Crystal & Space group & System & Functional & Result & expt. \\
\hline
RuNiAl & Cmcm & - & MACE-MPA-0 (machine-learned potential) & lowest zone-center optical phonon frequency (negative if imaginary) 78.31 cm⁻¹ & - \\
SrPb$_2$Se$_3$ & Immm & - & PET-OMAD-S (machine-learned potential) & lowest zone-center optical phonon frequency (negative if imaginary) 42.92 cm⁻¹ & - \\
HfWMn$_4$ & P$\bar{3}$m1 & - & DFT-PBEsol & lowest zone-center optical phonon frequency (negative if imaginary) 76.58 cm⁻¹ & - \\
NiMg$_3$ & Pm$\bar{3}$m & - & PET-OMat-S (machine-learned potential) & lowest zone-center optical phonon frequency (negative if imaginary) 122.2 cm⁻¹ & - \\
CaHfN$_2$ & Pmmn & - & PET-OMat-S (machine-learned potential) & lowest zone-center optical phonon frequency (negative if imaginary) -42.24 cm⁻¹ & - \\
Ga2 Li2 Mg1 Sr1 & P-3m1, no. 164 & - & PET-OMat-S (machine-learned potential) & lowest zone-center optical phonon frequency (negative if imaginary) 84.22 cm⁻¹ & - \\
Pt$_5$Cu & P$\bar{6}$2m & - & MACE-MPA-0 (machine-learned potential) & lowest zone-center optical phonon frequency (negative if imaginary) 41.51 cm⁻¹ & - \\
NaCl & - & +2.25% isotropic strain within the (110) plane & DFT-PBEsol & lowest zone-center optical phonon frequency (negative if imaginary) 136.2 cm⁻¹; direction-averaged optical dielectric constant 2.543; static refractive index n(0) averaged over directions 1.595 & unstrained NaCl (Fm-3m): refractive index 1.5 (293 K); unstrained NaCl (cubic, Fm-3m): electronic permittivity 2.25 \\
Fe4CoPd2Ni & P4/mmm & - & MACE-MPA-0 (machine-learned potential) & lowest zone-center optical phonon frequency (negative if imaginary) 95.80 cm⁻¹ & - \\
KGaSnS$_4$ & I$\bar{4}$ & - & SevenNet-l3i5 (machine-learned potential) & lowest zone-center optical phonon frequency (negative if imaginary) 65.84 cm⁻¹ & - \\
CoPd$_2$PtGe$_8$ & C2 & - & PET-OMat-S (machine-learned potential) & lowest zone-center optical phonon frequency (negative if imaginary) 49.02 cm⁻¹ & - \\
Si & C2/m & (010) biaxial strain, ε$_∥$ = +3.6%, ε$_⊥$ = 0 & DFT-PBEsol & lowest zone-center optical phonon frequency (negative if imaginary) 94.49 cm⁻¹ & - \\
Pb$_4$Ga$_4$GeS$_{12}$ & P$\bar{4}$2$_1$c & (001) biaxial strain, ε$_∥$ = +3.6%, ε$_⊥$ = 0 & DFT-HSE06 & lowest zone-center optical phonon frequency (negative if imaginary) 22.77 cm⁻¹ & - \\
Mg2Sc2Mn & I4/mmm & - & DFT-PBEsol & lowest zone-center optical phonon frequency (negative if imaginary) 119.0 cm⁻¹ & - \\
MgZrSe$_2$ & P6$_3$/mmc & - & DFT-PBEsol & lowest zone-center optical phonon frequency (negative if imaginary) 66.67 cm⁻¹ & - \\
Ca$_2$NiPdO$_6$ & R3 & - & PET-OMat-S (machine-learned potential) & lowest zone-center optical phonon frequency (negative if imaginary) 179.9 cm⁻¹ & - \\